## CdZnSn2O6 (R3), neutral Zn-on-Cd antisite, 40-atom cell
HSE06@PBE results
calculated widest DOS gap near the Fermi level EF: 2.896 eV
calculated occupied-unoccupied gap: 2.896 eV

## magnesium zinc oxide (MgZnO₂) (P3m1), (112̄0) facet, 4.9 Å film
DFT-PBE results
average nearest-neighbor distance ⟨dNN⟩: 1.923 angstrom
geometric slab thickness excluding atomic radii: 3.338 angstrom
closest atom–atom distance: 1.888 angstrom

## indium gallium selenide (InGaSe₂) (P3̄m1), isolated sheet, 3 layers
PBE+D3(BJ) results
cleavage energy Ecl: 0.30 J/m²

## Al₂PAs (R3m)
DFT (r2SCAN) results
remark: doubtful: it includes the strain energy of another functional's geometry
E_f: -0.68 eV/atom

## alpha-cristobalite silicon(IV) oxide(100), 7.6 Å film
DFT (LDA) results
calculated bandgap energy: 5.37 eV
experimental value: bulk SiO2 (phase not stated): band gap = 9.0 eV (indirect)

## In₃AsSb₂ (P3̄m1)
revTPSS results
N(E) within ~0.4 eV of EF: 0.475 states/eV per atom

## Sr6PbSnO2 (P4/mmm)
PBE+D3 results
cell volume per atom: 27.2 Å³ per atom

## yttrium niobium selenide (YNbSe₄) (P2/m)
PBE+D3(BJ) results
a-axis lattice constant: 5.886 angstrom
lattice parameter b: 3.697 angstrom
unit-cell edge length c: 6.674 angstrom
crystal density: 5.691 g/cm3
average nearest-neighbor distance ⟨dNN⟩: 2.627 angstrom
∠(a, c) of the conventional cell: 91.03 degrees

## SnSi₂Ge₃(112̄0) (P3m1), 4.1 Å film, hydrogen-capped
revPBE results
ionization energy: 4.86 eV

## CdHgSeTe(112̄0) (R3m), 6.8 Å film
SCAN results
remark: doubtful: it includes the strain energy of another functional's geometry
γ_surf: 0.25 J/m²

## tungsten molybdenum sulfide (W₂MoS₆) (Cm), isolated sheet, 1 layer
rev-vdW-DF2 results
electron affinity χ: 4.07 eV

## TaWSTe₃ (Pm)
WC results
calculated bandgap energy: 0.00 eV

## TiTaCN (P4/mmm), point defect Sb_Ti, 1 in 8
DFT-PBE results
a-axis lattice constant: 3.120 angstrom
unit-cell edge length c: 4.415 angstrom
mean dopant-site bond length (CN = 6): 2.236 angstrom
ΔV_atom/V_atom: 2.660 %

## scandium orthoaluminate(112̄0) (R3̄), 5.1 Å film
DFT-PBE results
γ_surf: 1.38 J/m²

## Ga₅N₂As₃ (Cm)
PBEsol+D3(BJ) results
calculated occupied-unoccupied gap: 0.000 eV

## zinc-blende gallium monoarsenide(110) (F4̄3m), 4.0 Å film
WC results
γ_surf: 0.57 J/m²
experimental value: surface energy = 0.76 J/m² (single crystal, (110) face, double cantilever beam)

## gallium aluminum phosphide (Ga₂AlP₃) (I4̄m2), (100) facet, 3.9 Å film
HSE06@PBE results
calculated bandgap energy: 2.77 eV

## BaPbZr2O6 (Amm2), neutral O vacancy (6-fold site), 30-atom cell
HSE06@PBE results
calculated widest DOS gap near the Fermi level EF: 3.727 eV

## sodium manganese phosphide (NaMnP) (P4/nmm)
SevenNet-l3i5 (machine-learned potential) results
cell volume per atom: 16.9 Å³ per atom

## MoRe₃S₃Se₂Te₃ (Cm)
PBE+D3(BJ) results
E_f: -0.29 eV/atom

## rhombohedral diantimony triselenide, isolated sheet, 2 layers
PBE+D3(BJ) results
calculated bandgap energy: 0.27 eV
experimental value: bulk Sb2Se3 (Pnma): band gap = 1.15 eV

## W₂SSe₃ (P3m1), point defect V_Se⁰ (site 3 of 3), 24-atom cell, from the pure elements
PBE+D3(BJ) results
E_f: 3.04 eV

## Ge₄SeS₃, isolated sheet
LDA+SOC results
remark: doubtful: it includes the strain energy of another functional's geometry
mixing enthalpy ΔH_mix with respect to GeSe and GeS in the same 2D structure: 5.895 meV atom⁻¹

## copper indium aluminum oxide (Cu₂InAlO₄) (R3̄m)
RPBE+D3 results
average electron effective mass: 0.54 m_e

## GaAl2Sb3 (P3m1), (11-20) surface, 6.6 Å film
DFT-PBE results
electron affinity χ: 4.73 eV

## Cu₁₅Al₄ intermetallic (P4/mmm), point defect Zn_Al (site 2 of 2), 25% Zn
DFT-PBEsol results
N(E) within ~0.4 eV of EF: 0.303 states/eV per atom

## Nb₂TaCN₂ (P3m1), point defect Bi_Nb (next to 6 N), 1 in 8
LAK results
remark: doubtful: it includes the strain energy of another functional's geometry
substitution energy E_sub: 7.52 eV

## copper tin oxide (CuSnO₂) (P4mm), isolated sheet, 2 layers
rev-vdW-DF2 results
remark: doubtful
WF: 5.33 eV

## magnesium zinc oxide (Mg₃ZnO₄) (Pm3̄m), point defect V_Mg⁰, 32-atom cell, from the pure elements
MACE-MPA-0+D3(BJ) (machine-learned potential) results
E_f: 6.65 eV

## magnesium tin oxide (MgSn₃O₄) (Pmm2), isolated sheet, 2 layers
DFT (LDA) results
remark: doubtful
ionization energy: 4.80 eV

## TiSc₂SiO₇(010) (Cm), 4.3 Å film
DFT-PBE results
calculated Eg^dir: 3.292 eV

## Pt₄Se₅STe₂, isolated sheet
DFT-PBE results
remark: doubtful: it includes the strain energy of another functional's geometry
mixing enthalpy ΔH_mix with respect to Pt₂Se₃Te and Pt₂S₃Te in the same 2D structure: -0.959 meV atom⁻¹